Calculated properties

TiAl [P4/mmm], L1_0 structure under a constant hydrostatic tension of 2 GPa, uniaxial tension along [001] with the other stresses relaxed, stress and strain measured from the hydrostatic state
functional: r²SCAN
enthalpy per atom at 1% tensile strain relative to zero strain: 0.7 meV atom⁻¹
enthalpy per atom at 2.5% tensile strain relative to zero strain: 4.1 meV atom⁻¹